Calculated properties

Within r2SCAN on r2SCAN+rVV10 geometries, a surface N atom (bonded to H and Si, and to 2 B of the adsorbate; donating an H bond to N; level with the adsorbate-free surface's top heavy atom) beside the adsorbed product of the step N-H* + B2H6 → N-B2H5* + H2 on β-Si3N4(0001) with 6.0 NH2 and 6.0 NH per nm² (coverage 0.67 per nm²) (remark: the product may have lower forms) is found to have a Bader charge of N (ground state) of -2.06 e and a Bader charge of N (with the core hole, counting its charge) of -1.65 e.